Simulation summary

According to rev-vdW-DF2, the dissociation of adsorbed BF₂ into adsorbed BF and F on Rh(100) (remark: not checked against measurements) has a reaction energy (each species adsorbed separately) of 0.13 eV.
According to r2SCAN+rVV10//rev-vdW-DF2, the reaction H2* → 2 H* on Ir(111) precovered with 1.2 (Cp) per nm² (1.61 nm² cell) (remark: not checked against measurements) has a reaction energy (each species adsorbed separately) of -1.07 eV.